crystal; symmetry; case; method; remark; work function [eV]
IrAu8; I4/mmm; (110) surface, 18.2 Å film; r2SCAN+SOC; -; 5.17
HfRuPtSi2; I-4m2; (100) surface, 5.9 Å film; r2SCAN+rVV10+SOC; -; 4.79
ordered VSnS1.5Se2.5; -; neutral Va_S (site 1 of 3) in a sheet, 36-atom cell; DFT (PBEsol); doubtful; 5.34
ScInN2; Pmma; (010) surface, 8.1 Å film; DFT (PBEsol); -; 3.77
MnRh5Cu2; I4/mmm; (100) surface, 7.5 Å film; DFT (PBEsol); -; 5.02
Au5Ag; Cmmm; (100) surface, 12.4 Å film; r2SCAN+D3(BJ); -; 4.89
V2Ru; Cmcm; (010) surface, 12.6 Å film; DFT-LDA; -; 4.86
Co2AgCu; I4/mmm; (100) surface, 8.9 Å film; vdW-DF; -; 4.20